{"formula": "Ga₄AsP₂Bi", "sg": "P4̄2m", "xc": "HSEsol", "energy of mixing from Ga4As3Bi and Ga4P3Bi in the P-43m structure [meV/atom]": 2.771}